Simulation summary

Crystal, Space group, Case, Theory, Remark, ω_max(Γ) [cm-1]
SnGe4Si, No. 44, at 4.5 gigapascals, LDA, without LO-TO splitting, 403